DFT results

hybrid DFT (HSE06) predicts that Al2InSc3N6 [Amm2, orthorhombic] (+2.4% uniaxial strain along [010], other dimensions held) has a theoretical energy gap of 1.86 eV.

DFT-PBEsol predicts that In2CuV [P4/mmm, tetragonal] has a DOS within ~0.2 eV of E_F of 0.585 states/eV per atom, a mean carrier speed at the Fermi energy of 2.883 10⁵ m/s, a shear modulus (VRH average) of 57.16 GPa, an E_VRH of 147.8 GPa, a c11 of 187.0 GPa and a c12 of 73.26 GPa.